Calculated properties

When the Va_Ba^0 defect in BaPtTe in P6_3/mmc, no. 194 (24-atom supercell) is calculated with r2SCAN meta-GGA, the average nearest-neighbor outward relaxation at the defect site is -0.003 angstrom and the greatest distance moved by any host atom is 0.075 angstrom.
When the Va_W^0 defect (site 2 of 3) in NbW3S3Se5 in Cm, no. 8 (24-atom supercell) is calculated with r2SCAN+D3(BJ) (remark: doubtful: the cell, or its vacuum, may be too small for this result), the average nearest-neighbor outward relaxation at the defect site is 0.076 angstrom and the greatest distance moved by any host atom is 0.520 angstrom.
When the Va_Ta^0 defect (site 2 of 3) in Ta3TiVC5 in R3m, no. 160 (40-atom supercell) is calculated with r2SCAN meta-GGA, the average nearest-neighbor outward relaxation at the defect site is 0.042 angstrom and the greatest distance moved by any host atom is 0.161 angstrom.
We ran r2SCAN meta-GGA on the Sn_Pd^0 defect (site 4 of 5) in Pd14SnSb in P4/mmm, no. 123 (32-atom supercell) and found that its average nearest-neighbor outward relaxation at the defect site is 0.011 angstrom and its greatest distance moved by any host atom is 0.026 angstrom.
We ran DFT (PBEsol) on a neutral Pt-on-Mg antisite (site 1 of 2) in Mg3Pt12Ge in P4/mmm (32-atom cell) and found that its average nearest-neighbor outward relaxation at the defect site is -0.002 angstrom and its greatest distance moved by any host atom is 0.035 angstrom.
We ran r2SCAN meta-GGA on the Va_Mg^0 defect in ordered Mg0.5Cd0.25Hg0.25Te in Amm2, no. 38 (32-atom supercell) and found that its average nearest-neighbor outward relaxation at the defect site is -0.186 angstrom and its greatest distance moved by any host atom is 0.265 angstrom.
When the Va_Rb^0 defect in ordered Rb0.5Li0.5Cl in Cmcm, no. 63 (48-atom supercell) is calculated with r2SCAN meta-GGA, the average nearest-neighbor outward relaxation at the defect site is 0.047 angstrom and the greatest distance moved by any host atom is 0.267 angstrom.
When the Va_Zr^0 defect in Zr2S in P6_3/mmc, no. 194 (24-atom supercell) is calculated with r2SCAN meta-GGA, the average nearest-neighbor outward relaxation at the defect site is 0.016 angstrom and the greatest distance moved by any host atom is 0.062 angstrom.